{"formula": "methylated amorphous SiO2 (a model of SiOCH), with 2.8 Si-CH3 and 1.4 OH per nm²", "case": "reaction Ru(acac)2(CO)2 → Ru(acac)2(CO)* + CO (Ru(acac)2(CO)2 = bis(acetylacetonato)dicarbonylruthenium) at a full inhibitor layer of (dimethylamino)trimethylsilane (bound by SiMe3(NMe2) + H* → SiC3H9* + C2H7N; 0.7 per nm²), 1.45 nm² cell", "xc": "HSE06-D3(BJ)//r2SCAN+rVV10", "remark": "not checked against measurements; one patch of a glass that a learned potential made; the slab may have a lower form", "transition-state energy relative to the separated reactants [eV]": 0.91, "reaction barrier from the adsorbed state [eV]": 2.00, "inhibitor-induced shift in transition-state energy (inhibited minus uninhibited surface, each at its best site) [eV]": 0.41, "reaction energy to the adsorbed products, relative to the separated reactants [eV]": 0.91, "overall reaction energy, separated reactants to separated products [eV]": 1.17}